DD-RSH-CAM predicts that vanadium (V, which isn't a vacancy) on B's site in BN (F-43m) has a distance between V and its nearest neighbor N in the -1 charge state of 1.85 Å and an off-center displacement of V (charge state -1) of 0.07 Å.